DFT results

Crystal	Space group	Method	Energy of formation [eV per atom]
monoclinic TlGaMgSe2Te2	C2, No. 5	PET-MAD-S 1.6 (machine-learned potential)	-0.63